Simulation summary

## methylated amorphous SiO₂ with 2.8 Si-CH₃/nm² and 1.4 OH/nm² (model of SiOCH), Co(CO)3(NO) adsorbed on a full inhibitor layer of (dimethylamino)trimethylsilane (bound by SiMe3(NMe2) + H* → SiC3H9* + C2H7N; 0.7 per nm²), 1.45 nm² cell
HSE06-D3(BJ)//r2SCAN+rVV10 results
remark: not checked against measurements; its electronic state is in doubt; one patch of a glass that a learned potential made; the slab may have a lower form
molecular adsorption energy (negative if bound): -0.57 eV

## pristine (100) surface of TiN, reaction Ru(tmm)(CO)3 → Ru(tmm)(CO)2* + CO* (Ru(tmm)(CO)3 = tricarbonyl(trimethylenemethane)ruthenium) at a full inhibitor layer of 2,2,6,6-tetramethyl-3,5-heptanedione (enol) (bound by Hthd → C11H19O2* + ½ H2; 1.7 per nm²), 1.78 nm² cell, gas at 10 Pa
transition-state theory on optB88-vdW//r2SCAN+rVV10 results
remark: not checked against measurements; from a constrained structure, not a true saddle; the product can fall back, so it assumes a further step that takes 1 s; with estimated vibrations
log10 of the net rate per site in s⁻¹, ignoring competing reactions (150 °C): -13.1
log10 of the net rate per site in s⁻¹, ignoring competing reactions (250 °C): -13.2
log10 of the net rate per site in s⁻¹, ignoring competing reactions (350 °C): -13.3